BaMnPF(100) slab [P4/nmm], 7.9 Å film
functional: PBEsol+DMFT
largest paramagnetic-state d-shell local moment at long times: 4.504 μB
largest instantaneous d-shell moment m_inst: 4.561 μB

Pd2AuSi4 [R-3m], neutral Pd antisite on the Si site (Pd_Si) (6-fold site), 28-atom cell
functional: PBEsol+DMFT
largest paramagnetic-state d-shell local moment at long times: 0.027 μB
largest instantaneous d-shell moment m_inst: 0.789 μB

Zr2NbAu [P4/mmm]
functional: PBEsol+DMFT
largest paramagnetic-state d-shell local moment at long times: 0.173 μB
largest instantaneous d-shell moment m_inst: 1.757 μB
quasiparticle mass renormalisation: 1.054

CoNiSi [Pnma], Mo substituting for Co, 25% Mo
functional: PBEsol+DMFT
largest paramagnetic-state d-shell local moment at long times: 0.489 μB
largest instantaneous d-shell moment m_inst: 1.738 μB

MnNi3 [P63/mmc], Co substitutional on Mn (Co_Mn), 1 in 6
functional: PBEsol+DMFT
largest paramagnetic-state d-shell local moment at long times: 3.487 μB
largest instantaneous d-shell moment m_inst: 3.662 μB

L12 TiAl3 [Pm-3m], Cr substituting for Ti, 1 in 8
functional: PBEsol+DMFT
largest paramagnetic-state d-shell local moment at long times: 3.019 μB
largest instantaneous d-shell moment m_inst: 3.339 μB

Hf3Co2Au3(10-10) slab [P-62m], 6.0 Å film
functional: PBEsol+DMFT
largest paramagnetic-state d-shell local moment at long times: 0.216 μB
largest instantaneous d-shell moment m_inst: 1.442 μB
quasiparticle mass renormalisation: 1.191

Ba3Mn2WO9 [P-3m1]
functional: PBEsol+DMFT
largest paramagnetic-state d-shell local moment at long times: 3.926 μB
largest instantaneous d-shell moment m_inst: 4.054 μB

Ti2Co3IrPt2 [C2/m]
functional: PBEsol+DMFT
largest paramagnetic-state d-shell local moment at long times: 0.534 μB
largest instantaneous d-shell moment m_inst: 1.589 μB
quasiparticle mass renormalisation: 1.677

HfCo4As2 [P42/mnm]
functional: PBEsol+DMFT
largest paramagnetic-state d-shell local moment at long times: 0.321 μB
largest instantaneous d-shell moment m_inst: 1.436 μB
quasiparticle mass renormalisation: 1.547

Co3GaAl3 [R-3m]
functional: PBEsol+DMFT
largest paramagnetic-state d-shell local moment at long times: 0.230 μB
largest instantaneous d-shell moment m_inst: 1.325 μB
quasiparticle mass renormalisation: 1.506

NiHfAs2(001) slab [Pnma], 6.5 Å film
functional: PBEsol+DMFT
largest paramagnetic-state d-shell local moment at long times: 0.105 μB
largest instantaneous d-shell moment m_inst: 1.016 μB
quasiparticle mass renormalisation: 1.171